Ba2 O4 Ta1 (I4/mmm), ε_[001] = -1.6%, uniaxial; MACE-MPA-0 (machine-learned potential); volume 16.7 Å³/atom
Ag1 La1 Zn2 (Fm-3m); PBEsol; volume 19.9 Å³/atom
Nb1 V10 W1 (C2/m), Immm-ordered; r2SCAN; volume 13.9 Å³/atom
Nb5 Si3 Ti1 (R3); PBEsol; volume 17.1 Å³/atom
C1 In1 N1 Nb1 (P-6m2); r2SCAN; volume 12.1 Å³/atom
Ba2PbSi2O7 (I4/mmm), at 10 GPa; PET-OMAD-S (machine-learned potential); volume 11.5 Å³/atom
Cu2 Nb1 Sn4 Zr1 (Cm); r2SCAN; volume 19.3 Å³/atom
Ga1 N1 Nb3 (Cmcm), under biaxial strain of +0.8% in the (001) plane; r2SCAN; volume 14.7 Å³/atom
In2Al4As5Sb (P3m1); PBEsol; volume 25.6 Å³/atom
ordered InP0.5Sb0.5 (P3m1); PBEsol; volume 29.8 Å³/atom
Heusler ZrCo2Al; PET-OMat-S (machine-learned potential); volume 13.9 Å³/atom
Bi2 Sc2 Se1 Te1 (P4mm), under biaxial strain of -1% in the (100) plane; PET-OMAD-S (machine-learned potential); volume 25.1 Å³/atom
Al1 Co3 Ti2 (P4/mmm); LDA (remark: doubtful); volume 11.9 Å³/atom
Br2 Pb3 Te2 (C2/m), under biaxial strain of -0.75% in the (001) plane; PBEsol; volume 35.9 Å³/atom
F8 Ga2 Hf1 (C2/m); r2SCAN; volume 13.9 Å³/atom
Ag1 Al2 Cu1 Te4 (P1), under biaxial strain of +1% in the (001) plane; SevenNet-0 (machine-learned potential); volume 30.2 Å³/atom